First-principles data

[r²SCAN+rVV10] HfAg2Br5Cl in Cm, No. 8: enthalpy of mixing ΔH_mix from the P-31m end members Ag2HfCl6 and Ag2HfBr6 = -0.366 meV atom⁻¹